Computed values

With PBEsol, we obtain for tetragonal Ba10CaLa (space group #139) (remark: doubtful: the cell and its end members may not have kept one structure) a mixing enthalpy with respect to P4/mmm Ba5Ca and P4/mmm Ba5La of -2.713 meV per atom.